First-principles data

SnF4(001), reaction Sn* + 4 F* + 3 Htfac(g) → Sn vacancy + SnF(tfac)3(g) + 3 HF(g) (tfac = trifluoroacetylacetonate) at a top Sn atom (originally bonded to 6 F), 1.65 nm² cell | RPBE//r2SCAN+rVV10 (remark: r2SCAN+rVV10 missed its lab check on which materials etch) | energy change of the overall reaction per etched atom: 2.37 eV